Relaxed structures from a DFT study of Nb on Si's site at the C core of the basal 90° Shockley partial in SiC (P63mc)

They can include metastable forms and reference structures, such as a clean host or a free molecule. Learned potentials proposed many of the starting structures, and made any amorphous part.

The defect in the dipole's cell (C448NbSi447, net moment 1 μB), relaxed in r2SCAN:
896
Lattice="19.5304 -20.1947 -1.4829 17.7455 20.1947 1.5496 0 0 12.3107" pbc="T T T"
C 7.035 -2.95 -0.052
Si 5.345 -2.244 -0.075
C 19.101 -17.97 -0.024
Si 20.899 -17.346 -0.02
C 20.983 -15.451 0
C 15.688 -15.426 -0.01
Si 17.462 -14.803 -0.002
Si 22.775 -14.827 0.007
C 17.499 -12.909 0.017
C 22.815 -12.921 0.028
Si 15.737 -12.278 0.016
Si 21.041 -12.287 0.025
Si 26.387 -12.309 0.047
C 10.429 -10.417 0.024
C 15.737 -10.4 0.032
C 21.052 -10.391 0.041
Si 13.964 -9.783 0.031
Si 19.273 -9.761 0.04
C 8.649 -7.952 0.011
C 13.944 -7.906 0.047
Si 10.422 -7.359 0.037
C 31.812 -5.315 0.029
Si 6.947 -4.833 -0.017
Si 28.179 -4.574 0.036
C 33.734 -2.811 -0.001
C 28.169 -2.6 0.001
Si 31.966 -2.149 -0.019
C 26.398 -10.392 0.052
Si 24.618 -9.745 0.05
C 19.252 -7.865 0.056
C 24.616 -7.829 0.063
C 29.973 -7.822 0.051
Si 15.7 -7.265 0.054
Si 21.023 -7.231 0.063
Si 26.399 -7.175 0.065
C 10.419 -5.509 0.055
C 15.651 -5.384 0.073
C 20.97 -5.34 0.082
C 26.384 -5.254 0.079
Si 12.161 -4.844 0.066
Si 17.398 -4.732 0.08
Si 22.739 -4.693 0.091
C 12.13 -2.977 0.091
C 17.288 -2.84 0.1
C 22.623 -2.799 0.12
Si 10.375 -2.468 0.076
Si 15.494 -2.227 0.105
Si 20.796 -2.188 0.111
Si 26.226 -2.075 0.13
C 10.321 -0.648 0.111
C 15.283 -0.339 0.121
C 20.58 -0.305 0.129
Si 18.774 0.321 0.115
Si 13.455 0.259 0.154
Si 24.048 0.369 0.19
C 25.842 -0.22 0.297
C 29.621 -0.195 1.304
C 8.15 -0.488 1.391
C 2.919 -0.318 1.432
Si 4.746 0.291 1.403
Si 31.41 0.386 1.428
Si 18.243 -17.334 1.516
C 23.655 -15.47 1.544
C 18.328 -15.442 1.534
Si 14.833 -14.778 1.531
Si 20.11 -14.813 1.541
Si 7.77 -7.345 1.543
C 7.786 -5.486 1.531
C 4.437 -2.872 1.47
C 30.998 -2.758 1.533
Si 7.889 -2.338 1.495
Si 2.711 -2.213 1.468
Si 34.668 -2.185 1.532
Si 29.208 -2.05 1.501
C 34.877 -0.292 1.495
Si 36.68 0.333 1.511
C 4.935 2.183 1.454
C 31.585 2.274 1.501
Si 6.774 2.767 1.464
Si 33.359 2.881 1.517
Si 28.166 3.02 1.525
C 6.819 4.679 1.504
C 28.178 4.868 1.541
Si 8.621 5.3 1.548
Si 29.948 5.45 1.54
C 8.635 7.228 1.549
C 12.206 9.782 1.548
Si 10.429 10.443 1.542
C 15.8 12.311 1.532
C 21.103 12.287 1.541
Si 17.585 12.933 1.532
Si 22.876 12.894 1.543
Si 12.242 12.977 1.529
C 17.644 14.825 1.513
C 22.918 14.774 1.525
Si 14.099 15.486 1.508
Si 19.435 15.453 1.512
C 19.553 17.349 1.486
Si 17.81 17.996 1.482
C 14.857 -12.896 1.551
C 20.151 -12.914 1.56
C 25.487 -12.941 1.58
Si 13.091 -12.274 1.551
Si 18.383 -12.284 1.559
Si 23.711 -12.293 1.572
C 13.088 -10.408 1.567
C 18.389 -10.396 1.575
C 23.725 -10.388 1.585
Si 11.313 -9.809 1.566
Si 16.614 -9.768 1.575
Si 21.942 -9.754 1.584
Si 27.29 -9.743 1.594
C 11.303 -7.947 1.576
C 16.59 -7.879 1.591
C 21.929 -7.851 1.599
C 27.296 -7.816 1.601
Si 13.057 -7.305 1.59
Si 18.354 -7.245 1.598
Si 23.707 -7.208 1.605
Si 29.079 -7.168 1.589
C 13.025 -5.434 1.614
C 18.298 -5.358 1.617
C 23.666 -5.31 1.624
C 29.093 -5.234 1.577
Si 9.546 -4.901 1.591
Si 14.761 -4.764 1.617
Si 20.056 -4.715 1.624
Si 30.924 -4.658 1.565
Si 25.446 -4.644 1.628
C 9.569 -3.049 1.627
C 14.666 -2.88 1.641
C 19.938 -2.822 1.646
Si 12.884 -2.285 1.648
Si 18.13 -2.204 1.643
C 10.448 2.229 1.589
C 15.938 2.199 1.63
C 21.25 2.229 1.637
C 26.43 2.389 1.636
Si 12.305 2.78 1.612
Si 17.701 2.835 1.626
Si 22.988 2.876 1.64
C 12.235 4.682 1.587
C 17.614 4.725 1.602
C 22.921 4.761 1.608
Si 14.022 5.335 1.59
Si 19.379 5.365 1.602
Si 24.664 5.431 1.595
C 13.992 7.243 1.572
C 19.339 7.258 1.581
C 24.643 7.301 1.578
C 29.954 7.319 1.559
Si 12.204 7.87 1.563
Si 17.559 7.88 1.575
Si 22.869 7.895 1.58
Si 28.18 7.92 1.563
C 17.55 9.771 1.557
C 22.857 9.767 1.566
Si 15.777 10.409 1.55
Si 21.09 10.399 1.559
Si 26.398 10.38 1.568
C 25.353 -2.745 1.666
Si 23.489 -2.156 1.663
C 12.617 -0.434 1.693
C 17.925 -0.318 1.655
C 23.221 -0.279 1.715
Si 16.11 0.304 1.659
Si 21.421 0.338 1.673
Nb 10.427 0.186 1.85
Si 26.624 0.544 1.879
Si 28.832 0.548 2.807
Si 7.345 0.209 2.894
C 7 -2.988 3.021
Si 5.316 -2.257 3.011
C 5.523 -0.356 2.96
C 32.236 -0.263 2.981
Si 2.062 0.32 2.981
Si 34.034 0.348 3.029
C 7.645 2.114 3.022
C 2.236 2.212 2.999
C 29.008 2.394 3.043
Si 4.05 2.826 3
Si 30.767 2.942 3.047
Si 5.927 5.336 3.044
C 14.975 14.842 3.05
Si 16.778 15.466 3.048
C 16.893 17.363 3.025
C 19.1 -17.971 3.054
Si 20.898 -17.346 3.059
C 20.982 -15.452 3.078
C 15.689 -15.426 3.067
Si 17.462 -14.803 3.075
Si 22.774 -14.826 3.086
C 17.499 -12.91 3.094
C 22.814 -12.92 3.106
Si 15.737 -12.278 3.093
Si 21.041 -12.286 3.103
Si 26.385 -12.308 3.126
C 10.428 -10.417 3.101
C 15.737 -10.4 3.109
C 21.052 -10.391 3.119
C 26.398 -10.392 3.13
Si 13.964 -9.783 3.109
Si 19.273 -9.761 3.118
Si 24.618 -9.745 3.128
C 8.647 -7.951 3.087
C 13.944 -7.906 3.126
C 19.252 -7.865 3.134
C 24.616 -7.829 3.141
C 29.973 -7.822 3.128
Si 10.418 -7.355 3.112
Si 15.699 -7.264 3.133
Si 21.023 -7.231 3.14
Si 26.399 -7.175 3.143
C 10.407 -5.501 3.132
C 31.812 -5.315 3.107
Si 6.931 -4.854 3.058
Si 28.18 -4.574 3.113
C 33.735 -2.811 3.077
C 28.17 -2.6 3.079
Si 31.967 -2.149 3.058
C 34.204 2.238 3.054
Si 9.496 2.733 3.145
C 9.512 4.653 3.117
C 14.932 4.707 3.135
C 20.276 4.737 3.145
C 25.546 4.832 3.135
C 30.812 4.815 3.074
Si 11.316 5.303 3.121
Si 16.708 5.351 3.136
Si 22.031 5.382 3.142
Si 27.3 5.466 3.091
C 11.309 7.225 3.103
C 16.67 7.251 3.116
C 21.996 7.267 3.121
C 27.295 7.326 3.1
Si 9.528 7.871 3.091
Si 14.885 7.874 3.109
Si 20.22 7.884 3.117
Si 25.52 7.912 3.113
C 9.536 9.793 3.081
C 14.882 9.774 3.091
C 20.208 9.768 3.099
C 25.511 9.773 3.108
Si 13.105 10.419 3.085
Si 18.439 10.404 3.093
Si 23.739 10.388 3.101
C 13.127 12.331 3.07
C 18.458 12.3 3.074
C 23.742 12.263 3.086
Si 14.92 12.946 3.068
Si 20.235 12.92 3.075
C 20.29 14.809 3.056
Si 22.072 15.426 3.055
C 15.649 -5.381 3.155
C 20.97 -5.34 3.159
C 26.384 -5.254 3.156
Si 12.136 -4.82 3.152
Si 17.395 -4.73 3.159
Si 22.739 -4.693 3.168
C 12.069 -2.931 3.19
C 17.28 -2.837 3.179
C 22.623 -2.799 3.197
Si 10.29 -2.421 3.233
Si 15.481 -2.224 3.181
Si 20.796 -2.187 3.188
Si 26.226 -2.075 3.207
C 15.248 -0.337 3.204
C 20.579 -0.304 3.206
Si 13.398 0.261 3.225
Si 18.773 0.322 3.191
C 13.228 2.163 3.166
C 18.606 2.214 3.169
C 23.868 2.26 3.185
Si 15.012 2.812 3.161
Si 20.358 2.851 3.17
Si 25.57 2.97 3.173
Si 24.049 0.37 3.267
C 25.843 -0.22 3.375
C 9.662 -0.602 3.669
C 8.195 -0.596 4.305
C 29.621 -0.195 4.381
C 2.894 -0.319 4.528
Si 4.702 0.295 4.505
Si 31.411 0.386 4.506
C 4.917 2.187 4.543
C 17.999 19.891 4.534
Si 18.243 -17.334 4.595
C 23.651 -15.467 4.626
C 18.327 -15.442 4.612
Si 14.832 -14.778 4.609
Si 20.109 -14.813 4.619
C 14.857 -12.896 4.629
C 20.151 -12.913 4.638
Si 13.091 -12.274 4.629
Si 18.383 -12.284 4.636
C 13.088 -10.408 4.644
Si 11.313 -9.808 4.641
Si 7.764 -7.355 4.622
C 7.773 -5.501 4.612
Si 30.924 -4.658 4.643
C 4.424 -2.882 4.556
C 30.998 -2.758 4.61
Si 7.842 -2.424 4.57
Si 2.701 -2.216 4.553
Si 34.668 -2.185 4.61
Si 29.209 -2.05 4.579
C 34.876 -0.292 4.574
Si 36.678 0.332 4.592
C 31.585 2.274 4.579
Si 6.753 2.78 4.556
Si 33.359 2.881 4.595
Si 28.166 3.02 4.603
C 6.81 4.687 4.589
C 28.178 4.868 4.619
Si 8.615 5.303 4.642
Si 29.948 5.449 4.618
C 8.632 7.23 4.631
C 13.991 7.24 4.649
C 29.954 7.318 4.637
Si 12.203 7.868 4.641
Si 28.179 7.92 4.64
C 12.206 9.781 4.625
C 17.55 9.771 4.634
C 22.856 9.767 4.642
Si 10.429 10.442 4.619
Si 15.777 10.408 4.627
Si 21.089 10.397 4.636
Si 26.397 10.38 4.645
C 15.8 12.31 4.609
C 21.099 12.283 4.618
Si 17.584 12.932 4.609
Si 22.87 12.887 4.621
Si 12.242 12.977 4.606
C 17.643 14.824 4.591
C 22.905 14.762 4.602
Si 14.099 15.486 4.585
Si 19.434 15.452 4.59
C 19.551 17.349 4.564
Si 17.807 17.995 4.56
C 25.485 -12.939 4.66
Si 23.71 -12.292 4.651
C 18.389 -10.396 4.653
C 23.724 -10.387 4.663
Si 16.615 -9.768 4.652
Si 21.942 -9.754 4.661
Si 27.291 -9.743 4.672
C 11.302 -7.945 4.65
C 16.591 -7.879 4.669
C 21.929 -7.85 4.677
C 27.296 -7.815 4.678
Si 13.054 -7.3 4.664
Si 18.354 -7.245 4.675
Si 23.707 -7.208 4.683
Si 29.08 -7.167 4.666
C 13.018 -5.426 4.686
C 18.298 -5.357 4.694
C 23.667 -5.31 4.701
C 29.093 -5.234 4.654
Si 9.536 -4.929 4.681
Si 14.752 -4.755 4.693
Si 20.056 -4.714 4.701
Si 25.446 -4.644 4.706
C 9.532 -3.099 4.749
C 14.646 -2.86 4.718
C 19.937 -2.821 4.723
C 25.353 -2.745 4.743
Si 12.857 -2.264 4.735
Si 18.128 -2.202 4.718
Si 23.49 -2.156 4.74
C 17.921 -0.317 4.729
Si 16.104 0.307 4.731
Si 21.423 0.338 4.748
C 10.496 2.097 4.703
C 15.935 2.201 4.704
C 21.251 2.229 4.714
C 26.43 2.389 4.714
Si 12.298 2.771 4.7
Si 17.7 2.836 4.701
Si 22.988 2.877 4.717
C 12.233 4.674 4.666
C 17.614 4.725 4.679
C 22.922 4.761 4.685
Si 14.019 5.332 4.668
Si 19.379 5.365 4.679
Si 24.664 5.431 4.672
C 19.339 7.258 4.658
C 24.643 7.301 4.655
Si 17.558 7.879 4.652
Si 22.869 7.894 4.656
C 12.54 -0.379 4.801
C 23.222 -0.279 4.791
Si 10.661 0.195 4.976
Si 26.624 0.544 4.957
Si 7.444 0.195 5.895
Si 28.832 0.548 5.884
C 5.586 -0.363 6.005
C 19.098 -17.97 6.134
Si 20.895 -17.344 6.14
C 15.688 -15.426 6.145
Si 6.926 -4.866 6.143
C 6.987 -3.001 6.115
Si 5.315 -2.26 6.087
Si 31.967 -2.149 6.136
C 32.236 -0.263 6.059
Si 2.053 0.321 6.07
Si 34.034 0.348 6.108
C 7.67 2.103 6.073
C 2.231 2.214 6.082
C 34.204 2.238 6.132
C 29.008 2.394 6.12
Si 4.044 2.83 6.084
Si 30.767 2.942 6.125
Si 5.923 5.34 6.126
C 13.127 12.331 6.147
Si 14.92 12.946 6.145
C 14.975 14.842 6.128
C 20.285 14.805 6.134
Si 22.065 15.417 6.136
Si 16.778 15.465 6.126
C 16.893 17.363 6.104
C 20.98 -15.45 6.157
Si 17.462 -14.803 6.153
Si 22.772 -14.824 6.166
C 17.499 -12.909 6.172
C 22.813 -12.919 6.185
Si 15.736 -12.278 6.171
Si 21.04 -12.286 6.181
Si 26.387 -12.309 6.204
C 10.429 -10.418 6.178
C 15.737 -10.399 6.187
C 21.052 -10.391 6.196
C 26.399 -10.392 6.208
Si 13.964 -9.782 6.186
Si 19.273 -9.761 6.195
Si 24.618 -9.745 6.206
C 8.648 -7.955 6.166
C 13.943 -7.904 6.2
C 19.252 -7.865 6.211
C 24.616 -7.829 6.219
C 29.973 -7.821 6.206
Si 10.421 -7.363 6.192
Si 15.698 -7.262 6.208
Si 21.024 -7.231 6.218
Si 26.399 -7.175 6.22
C 10.414 -5.515 6.213
C 15.647 -5.378 6.227
C 20.971 -5.34 6.236
C 26.384 -5.254 6.234
C 31.813 -5.315 6.185
Si 12.138 -4.822 6.229
Si 17.395 -4.729 6.234
Si 22.74 -4.692 6.245
Si 28.18 -4.573 6.191
C 33.735 -2.811 6.155
C 28.17 -2.6 6.157
C 13.243 2.171 6.246
C 18.608 2.215 6.244
Si 9.531 2.697 6.21
Si 15.02 2.818 6.238
Si 20.359 2.852 6.247
C 9.522 4.632 6.188
C 14.935 4.71 6.213
C 20.277 4.738 6.222
C 25.545 4.831 6.212
C 30.812 4.815 6.152
Si 11.317 5.3 6.199
Si 16.71 5.354 6.213
Si 22.031 5.382 6.219
Si 27.3 5.465 6.168
C 11.309 7.224 6.181
C 16.671 7.252 6.194
C 21.996 7.267 6.198
C 27.295 7.325 6.177
Si 9.529 7.873 6.169
Si 14.885 7.874 6.186
Si 20.22 7.883 6.194
Si 25.52 7.912 6.19
C 9.537 9.794 6.159
C 14.882 9.773 6.168
C 20.207 9.767 6.177
C 25.511 9.772 6.185
Si 13.105 10.419 6.162
Si 18.438 10.403 6.17
Si 23.737 10.384 6.179
C 18.456 12.299 6.152
C 23.737 12.256 6.164
Si 20.232 12.917 6.153
C 12.077 -2.935 6.268
C 17.28 -2.836 6.253
C 22.624 -2.799 6.274
Si 10.31 -2.409 6.304
Si 15.483 -2.221 6.256
Si 20.798 -2.187 6.264
Si 26.226 -2.075 6.285
C 15.253 -0.334 6.275
C 20.582 -0.304 6.28
Si 13.42 0.278 6.309
Si 18.778 0.323 6.263
Si 24.049 0.37 6.345
C 23.867 2.26 6.263
Si 25.57 2.97 6.25
C 25.843 -0.22 6.453
C 9.875 -0.577 6.615
C 8.297 -0.562 7.307
C 29.62 -0.195 7.459
C 4.429 -2.878 7.636
Si 7.886 -2.397 7.623
Si 2.707 -2.214 7.631
C 2.922 -0.318 7.598
Si 4.75 0.292 7.566
Si 31.41 0.386 7.584
C 4.932 2.185 7.613
Si 6.773 2.769 7.62
C 19.548 17.347 7.647
Si 17.805 17.995 7.641
C 17.993 19.891 7.619
Si 18.242 -17.333 7.673
C 23.654 -15.469 7.7
C 18.326 -15.441 7.69
Si 14.833 -14.779 7.687
Si 20.108 -14.811 7.698
C 14.857 -12.897 7.706
C 20.15 -12.913 7.716
C 25.486 -12.942 7.736
Si 13.092 -12.275 7.706
Si 18.383 -12.284 7.714
Si 23.711 -12.293 7.728
C 13.089 -10.41 7.721
C 18.389 -10.395 7.73
C 23.725 -10.387 7.741
Si 11.315 -9.812 7.719
Si 16.614 -9.768 7.729
Si 21.942 -9.754 7.739
Si 27.291 -9.742 7.749
C 11.305 -7.952 7.728
C 16.591 -7.878 7.744
Si 7.767 -7.355 7.701
Si 13.057 -7.303 7.74
Si 29.08 -7.167 7.744
C 7.779 -5.501 7.69
C 29.093 -5.233 7.732
Si 30.924 -4.658 7.72
C 30.998 -2.758 7.688
Si 34.667 -2.185 7.689
Si 29.208 -2.05 7.656
C 34.875 -0.292 7.654
Si 36.676 0.333 7.673
C 31.585 2.274 7.656
Si 33.359 2.881 7.672
Si 28.166 3.02 7.681
C 6.817 4.68 7.661
C 12.238 4.677 7.744
C 28.178 4.868 7.696
Si 8.623 5.295 7.711
Si 14.023 5.335 7.746
Si 24.664 5.431 7.75
Si 29.948 5.449 7.695
C 8.634 7.226 7.706
C 13.992 7.242 7.727
C 19.34 7.258 7.736
C 24.643 7.3 7.733
C 29.954 7.318 7.714
Si 12.204 7.869 7.718
Si 17.56 7.881 7.73
Si 22.869 7.893 7.735
Si 28.18 7.919 7.717
C 12.207 9.782 7.703
C 17.551 9.771 7.712
C 22.856 9.765 7.721
Si 10.43 10.444 7.697
Si 15.777 10.409 7.705
Si 21.088 10.395 7.714
Si 26.397 10.377 7.723
C 15.799 12.31 7.687
C 21.097 12.28 7.696
Si 17.584 12.931 7.687
Si 22.868 12.882 7.699
Si 12.242 12.977 7.684
C 17.642 14.824 7.67
C 22.901 14.756 7.682
Si 14.099 15.486 7.663
Si 19.432 15.451 7.67
C 21.929 -7.85 7.754
C 27.296 -7.815 7.756
Si 18.354 -7.245 7.751
Si 23.707 -7.208 7.76
C 13.024 -5.43 7.761
C 18.299 -5.357 7.769
C 23.667 -5.309 7.779
Si 9.543 -4.926 7.753
Si 14.757 -4.756 7.77
Si 20.058 -4.715 7.778
Si 25.446 -4.644 7.784
C 9.556 -3.096 7.811
C 14.659 -2.863 7.794
C 19.941 -2.822 7.798
C 25.353 -2.745 7.82
Si 12.875 -2.263 7.809
Si 18.134 -2.203 7.792
Si 23.489 -2.156 7.818
C 17.935 -0.317 7.799
Si 16.127 0.309 7.798
Si 21.422 0.338 7.826
C 10.514 2.09 7.781
C 15.945 2.203 7.779
C 21.25 2.229 7.792
C 26.43 2.389 7.791
Si 12.309 2.774 7.777
Si 17.706 2.838 7.778
Si 22.988 2.876 7.795
C 17.617 4.727 7.756
C 22.921 4.761 7.763
Si 19.381 5.366 7.756
C 12.592 -0.376 7.878
C 23.221 -0.279 7.869
Si 10.714 0.189 8.019
Si 26.624 0.544 8.035
Si 7.512 0.207 8.964
Si 28.832 0.548 8.962
C 5.631 -0.358 9.073
C 32.234 -0.263 9.137
Si 2.071 0.321 9.142
C 7.692 2.109 9.145
C 19.1 -17.97 9.21
Si 20.899 -17.345 9.214
C 20.982 -15.45 9.233
C 15.688 -15.426 9.223
Si 17.462 -14.802 9.231
Si 22.774 -14.826 9.241
C 17.499 -12.909 9.25
Si 15.737 -12.279 9.248
C 8.649 -7.955 9.245
Si 6.938 -4.85 9.216
C 7.017 -2.974 9.179
C 33.734 -2.811 9.233
C 28.169 -2.6 9.234
Si 5.337 -2.251 9.159
Si 31.966 -2.149 9.214
Si 34.032 0.349 9.186
C 2.238 2.214 9.157
C 34.203 2.239 9.211
C 29.008 2.394 9.198
Si 4.053 2.827 9.156
Si 30.766 2.942 9.202
C 30.812 4.815 9.229
Si 5.927 5.335 9.2
Si 27.3 5.465 9.246
Si 9.53 7.875 9.243
C 9.537 9.796 9.235
C 14.883 9.775 9.246
Si 13.106 10.42 9.239
Si 18.438 10.404 9.248
C 13.127 12.331 9.225
C 18.457 12.299 9.23
C 23.739 12.257 9.242
Si 14.92 12.946 9.223
Si 20.233 12.918 9.231
C 14.975 14.842 9.206
C 20.287 14.806 9.213
Si 22.067 15.42 9.214
Si 16.777 15.465 9.205
C 16.892 17.363 9.184
C 22.814 -12.92 9.262
Si 21.041 -12.286 9.259
Si 26.386 -12.307 9.279
C 10.429 -10.418 9.256
C 15.738 -10.4 9.264
C 21.052 -10.391 9.274
C 26.398 -10.391 9.285
Si 13.965 -9.784 9.262
Si 19.273 -9.761 9.273
Si 24.618 -9.744 9.283
C 13.945 -7.908 9.276
C 19.252 -7.865 9.288
C 24.616 -7.828 9.296
C 29.973 -7.821 9.284
Si 10.424 -7.367 9.267
Si 15.7 -7.264 9.285
Si 21.023 -7.231 9.295
Si 26.399 -7.175 9.298
C 10.42 -5.521 9.284
C 15.652 -5.381 9.303
C 20.971 -5.34 9.314
C 26.384 -5.254 9.312
C 31.812 -5.315 9.262
Si 12.146 -4.829 9.303
Si 17.399 -4.731 9.311
Si 22.739 -4.693 9.323
Si 28.179 -4.573 9.269
C 12.097 -2.944 9.337
C 17.292 -2.839 9.329
Si 15.502 -2.223 9.329
Si 20.797 -2.188 9.342
C 15.301 -0.336 9.339
Si 18.777 0.322 9.343
C 13.263 2.176 9.319
C 18.607 2.214 9.323
C 23.867 2.26 9.341
Si 9.553 2.705 9.274
Si 15.031 2.823 9.314
Si 20.359 2.851 9.325
Si 25.57 2.97 9.328
C 9.528 4.638 9.261
C 14.941 4.715 9.29
C 20.276 4.737 9.3
C 25.545 4.831 9.29
Si 11.322 5.305 9.274
Si 16.714 5.356 9.29
Si 22.031 5.381 9.298
C 11.311 7.227 9.258
C 16.673 7.254 9.271
C 21.996 7.267 9.277
C 27.295 7.325 9.255
Si 14.887 7.876 9.264
Si 20.22 7.883 9.273
Si 25.52 7.911 9.268
C 20.207 9.767 9.256
C 25.511 9.771 9.263
Si 23.737 10.384 9.258
C 22.624 -2.799 9.352
Si 10.335 -2.414 9.363
Si 26.226 -2.075 9.363
C 20.582 -0.304 9.359
Si 13.497 0.282 9.361
Si 24.048 0.369 9.423
C 25.842 -0.22 9.531
C 9.934 -0.574 9.631
C 8.358 -0.548 10.401
C 29.62 -0.195 10.537
Si 4.776 0.293 10.64
Si 18.243 -17.333 10.749
C 4.442 -2.871 10.708
Si 7.914 -2.381 10.699
Si 2.717 -2.212 10.705
Si 29.208 -2.05 10.734
C 2.938 -0.317 10.671
C 34.876 -0.291 10.73
Si 36.679 0.333 10.746
Si 31.409 0.386 10.661
C 4.941 2.186 10.686
C 31.585 2.274 10.734
Si 6.78 2.765 10.692
C 6.82 4.679 10.734
C 17.644 14.825 10.748
Si 14.098 15.486 10.741
Si 19.435 15.452 10.747
C 19.552 17.349 10.724
Si 17.809 17.996 10.719
C 18.004 19.892 10.694
C 23.656 -15.47 10.777
C 18.327 -15.442 10.767
Si 14.832 -14.778 10.765
Si 20.109 -14.812 10.774
C 14.857 -12.896 10.784
C 20.151 -12.913 10.793
C 25.488 -12.942 10.812
Si 13.092 -12.274 10.784
Si 18.383 -12.284 10.792
Si 23.712 -12.294 10.805
C 13.089 -10.409 10.799
C 18.389 -10.396 10.808
C 23.725 -10.388 10.818
Si 11.314 -9.81 10.798
Si 16.615 -9.768 10.807
Si 21.942 -9.754 10.817
Si 27.29 -9.742 10.827
C 11.305 -7.949 10.808
C 16.591 -7.879 10.822
C 21.929 -7.851 10.832
C 27.296 -7.815 10.834
Si 7.766 -7.351 10.778
Si 13.06 -7.309 10.816
Si 18.354 -7.245 10.83
Si 23.707 -7.208 10.838
Si 29.079 -7.167 10.822
C 7.78 -5.496 10.766
C 13.032 -5.44 10.833
C 18.299 -5.358 10.848
C 29.092 -5.234 10.81
Si 9.547 -4.938 10.819
Si 14.764 -4.762 10.845
Si 30.924 -4.658 10.798
C 30.998 -2.758 10.766
Si 34.668 -2.185 10.766
C 10.54 2.103 10.838
Si 12.325 2.788 10.848
Si 33.358 2.881 10.75
Si 28.166 3.02 10.758
C 12.246 4.685 10.82
C 17.617 4.726 10.835
C 22.921 4.76 10.841
C 28.178 4.868 10.774
Si 8.621 5.309 10.777
Si 14.028 5.339 10.823
Si 19.381 5.365 10.835
Si 24.664 5.43 10.828
Si 29.948 5.449 10.773
C 8.633 7.234 10.778
C 13.995 7.245 10.805
C 19.34 7.258 10.815
C 24.643 7.3 10.811
C 29.954 7.318 10.792
Si 12.206 7.871 10.795
Si 17.56 7.881 10.808
Si 22.869 7.894 10.813
Si 28.18 7.919 10.796
C 12.207 9.783 10.78
C 17.551 9.772 10.79
C 22.856 9.766 10.799
Si 10.43 10.444 10.774
Si 15.777 10.409 10.783
Si 21.089 10.397 10.792
Si 26.397 10.377 10.802
C 15.8 12.311 10.765
C 21.1 12.284 10.773
Si 17.585 12.932 10.765
Si 22.872 12.888 10.776
Si 12.242 12.977 10.762
C 22.91 14.765 10.759
C 23.666 -5.309 10.857
Si 20.057 -4.715 10.856
Si 25.446 -4.644 10.862
C 9.568 -3.118 10.858
C 14.679 -2.87 10.866
C 19.941 -2.822 10.878
C 25.352 -2.745 10.898
Si 12.905 -2.274 10.873
Si 18.134 -2.204 10.873
Si 23.489 -2.157 10.896
C 12.698 -0.38 10.898
C 17.934 -0.318 10.883
C 23.22 -0.279 10.948
Si 10.892 0.213 10.947
Si 16.126 0.306 10.886
Si 21.421 0.338 10.905
C 15.942 2.201 10.861
C 21.249 2.229 10.87
C 26.43 2.389 10.869
Si 17.704 2.837 10.859
Si 22.987 2.876 10.873
Si 26.623 0.544 11.113
Si 28.832 0.548 12.04
Si 7.558 0.207 12.107
C 5.641 -0.354 12.156
C 32.235 -0.263 12.214
Si 2.069 0.321 12.211
C 7.697 2.118 12.223
C 2.239 2.214 12.231
Si 4.055 2.826 12.23
Si 34.033 0.349 12.262
C 34.204 2.239 12.288
C 29.008 2.394 12.276
Si 9.535 2.741 12.313
Si 30.766 2.943 12.28
C 9.522 4.661 12.319
C 30.812 4.815 12.307
Si 5.929 5.334 12.274
Si 11.321 5.311 12.347
Si 27.3 5.465 12.324
C 11.311 7.23 12.335
C 16.672 7.252 12.349
C 27.295 7.325 12.333
Si 9.53 7.874 12.321
Si 14.886 7.876 12.342
Si 25.52 7.912 12.346
C 9.537 9.795 12.314
C 14.882 9.775 12.325
C 20.208 9.768 12.334
C 25.511 9.772 12.341
Si 13.105 10.42 12.318
Si 18.439 10.405 12.326
Si 23.738 10.386 12.335
C 13.127 12.331 12.303
C 18.459 12.3 12.308
C 23.739 12.259 12.32
Si 14.92 12.946 12.301
Si 20.236 12.92 12.309
C 14.975 14.842 12.283
C 20.292 14.809 12.29
Si 22.074 15.427 12.29
Si 16.778 15.466 12.282
C 16.893 17.363 12.26
C 13.246 2.164 12.405
C 18.606 2.214 12.403
C 23.867 2.26 12.419
Si 15.022 2.815 12.396
Si 20.358 2.851 12.404
Si 25.57 2.97 12.406
C 14.937 4.71 12.369
C 20.276 4.737 12.379
C 25.545 4.831 12.368
Si 16.711 5.353 12.369
Si 22.031 5.382 12.376
C 21.996 7.267 12.355
Si 20.22 7.884 12.351
C 18.003 19.892 13.766
